DFT results

[DFT (r2SCAN)] MgRhSi [Pnma]: atomic volume = 15 Å³/atom
[r2SCAN+rVV10] triclinic Cs₃Ga₂BTe₂S₄ [P1̄, no. 2]: atomic volume = 37 Å³/atom
[DFT (r2SCAN)] Gd2Zr2O7 [Fd-3m]: atomic volume = 13 Å³/atom
[r2SCAN+rVV10] triclinic LiBaAl₃N₄ [P1̄, no. 2]: atomic volume = 12 Å³/atom
[DFT (r2SCAN)] trigonal Ba₃MgSi₂O₈ [P3̄, no. 147]: atomic volume = 14 Å³/atom
[DFT (r2SCAN)] orthorhombic BaB₄N₅H [Pnma, no. 62]: atomic volume = 13 Å³/atom
[DFT (r2SCAN)] monoclinic In₅Se [C2/m, no. 12]: atomic volume = 28 Å³/atom
[DFT (r2SCAN)] YMoS3 [R-3]: atomic volume = 25 Å³/atom
[DFT (r2SCAN)] AgZn2ScO4 [P-3m1]: atomic volume = 13 Å³/atom
[DFT (r2SCAN)] CoNi3N [Pm-3m]: atomic volume = 10 Å³/atom
[r2SCAN+rVV10] trigonal La₄Ir₁₁ [P3̄m1, no. 164]: atomic volume = 18 Å³/atom
[DFT (r2SCAN)] triclinic Ba₃LaBC₂₅F₅ [P1, no. 1]: atomic volume = 12 Å³/atom